Computed values

When an O atom (bonded to 2 In and 2 Zn at 2.05 to 2.19 Å) in a-In–Ga–Zn–O with cation ratio In:Ga:Zn = 5:1:3 (defect-free, quenched sample 1) is calculated with LAK on r2SCAN geometries (remark: such values missed their lab check; a learned potential made the glass; the sign means little, as η is near 1), the C_Q(¹⁷O) is 2.30 MHz.
We ran LAK on r2SCAN geometries on an O atom (bonded to 1 In, 1 Ga and 1 Zn; 3.39 Å from the defect) at interstitial H (charge -1; as a hydroxyl; nearest metals Ga at 2.3 Å, Zn at 2.5 Å, Ga at 2.7 Å, Ga at 2.8 Å and Zn at 3.0 Å) in amorphous InGaZnO4 with a low mass density of 4.75 g cm⁻³ (remark: such values missed their lab check; a learned potential made the glass; it may ionize in a larger cell; metals trap two of the electrons, and in HSE06 such forms are almost never as stable as charge +1; includes a lasting rearrangement of the glass) and found that its C_Q(¹⁷O) is 5.05 MHz.
We ran r²SCAN on an O atom (bonded to 3 In and 1 Zn; 3.49 Å from the defect) at an O vacancy (charge +2; the missing O was bonded to 1 In, 2 Ga and 1 Zn; nearest metals In at 2.2 Å, Ga at 2.2 Å, Ga at 2.4 Å, Zn at 3.1 Å and Ga at 3.2 Å) in amorphous In-Ga-Zn oxide (In:Ga:Zn = 4:2:3) (remark: such values missed their lab check; a learned potential made the glass; the structure isn't a minimum in HSE06) and found that its C_Q(¹⁷O) is 2.76 MHz and its EFG asymmetry parameter η is 0.80.
We ran HSE06 on r2SCAN geometries on an O atom (bonded to 2 In and 2 Zn; to 1 In and 2 Zn without the defect; 2.63 Å from the defect) at an O vacancy holding two H (charge 0; as two H on metals; the missing O was bonded to 4 In; nearest metals In at 2.1 Å, In at 2.2 Å, In at 2.7 Å, In at 3.0 Å and In at 3.5 Å) in amorphous In-Zn oxide (In:Zn = 2:1) (remark: such values missed their lab check; a learned potential made the glass; the structure isn't a minimum in HSE06) and found that its C_Q(¹⁷O) is -3.76 MHz.
When an O atom (bonded to 1 In and 3 Zn; 3.85 Å from the defect) at interstitial H (charge -1; as a hydroxyl; nearest metals Zn at 2.4 Å, Zn at 2.5 Å, Zn at 2.6 Å, Zn at 2.6 Å and Zn at 2.7 Å) in amorphous In-Zn oxide (In:Zn = 1:3) is calculated with HSE06 on r2SCAN geometries (remark: such values missed their lab check; a learned potential made the glass; it may ionize in a larger cell; metals trap two of the electrons, and in HSE06 such forms are almost never as stable as charge +1), the C_Q(¹⁷O) is -2.25 MHz.
We ran HSE06 on r2SCAN geometries on an O atom (bonded to 2 In and 1 Ga at 1.87 to 2.21 Å) in a-In–Ga–Zn–O with cation ratio In:Ga:Zn = 2:1:1 (defect-free, quenched sample 7) (remark: such values missed their lab check; a learned potential made the glass) and found that its C_Q(¹⁷O) is 6.27 MHz.
When an O atom (bonded to 1 In and 2 Zn at 1.89 to 1.98 Å) in a-In–Ga–Zn–O with cation ratio In:Ga:Zn = 1:2:1 (defect-free, quenched sample 2) is calculated with r2SCAN with semicore states (remark: such values missed their lab check; a learned potential made the glass), the C_Q(¹⁷O) is 5.34 MHz.
When an O atom (bonded to 3 In and 1 Ga; 2.80 Å from the defect) at interstitial H (charge -1; as H on metal; nearest metals Zn at 1.7 Å, In at 1.9 Å, In at 3.0 Å, In at 3.3 Å and Ga at 3.4 Å) in amorphous In-Ga-Zn oxide (In:Ga:Zn = 3:1:1) is calculated with r²SCAN (remark: such values missed their lab check; a learned potential made the glass; usually not the lowest form at this charge), the C_Q(¹⁷O) is 2.64 MHz and the EFG asymmetry parameter η is 0.44.
We ran HSE06 on r2SCAN geometries on an O atom (neighbours Zn at 2.10 Å (which has 5 O), In at 2.20 Å (5 O), In at 2.27 Å (5 O), In at 2.33 Å (6 O); 2.66 Å from the defect) at an O vacancy (charge +2; the missing O was bonded to 2 In and 2 Zn; nearest metals Zn at 2.5 Å, Zn at 2.5 Å, In at 2.5 Å, In at 3.0 Å and Zn at 3.1 Å) in a-In–Ga–Zn–O with cation ratio In:Ga:Zn = 2:1:3 (remark: such values missed their lab check; a learned potential made the glass; the sign means little, as η is near 1) and found that its C_Q(¹⁷O) is 1.97 MHz and its EFG asymmetry parameter η is 0.93.
We ran r2SCAN with semicore states on an O atom (bonded to 2 Ga at 1.80 to 1.83 Å) in amorphous InGaO_x (In/Ga = 1/1) (defect-free, quenched sample 4) (remark: such values missed their lab check; a learned potential made the glass) and found that its C_Q(¹⁷O) is -5.55 MHz.
When an O atom (bonded to 3 Ga; 2.89 Å from the defect) at an O vacancy (charge 0; the missing O was bonded to 3 Ga; nearest metals Ga at 1.4 Å, Ga at 1.6 Å, Ga at 2.1 Å, Ga at 3.0 Å and Ga at 3.4 Å) in amorphous-phase Ga2O3 is calculated with HSE06 on r2SCAN geometries (remark: such values missed their lab check; a learned potential made the glass), the C_Q(¹⁷O) is 5.21 MHz.
When an O atom (bonded to 1 Ga and 3 Zn; 3.84 Å from the defect) at an O vacancy (charge 0; the missing O was bonded to 1 Ga and 3 Zn; nearest metals Ga at 1.6 Å, Zn at 1.8 Å, Zn at 2.5 Å, Zn at 2.7 Å and Ga at 3.6 Å) in amorphous GaZnO_x (Ga/Zn = 1/1) is calculated with HSE06 on r2SCAN geometries (remark: such values missed their lab check; a learned potential made the glass), the C_Q(¹⁷O) is 4.26 MHz.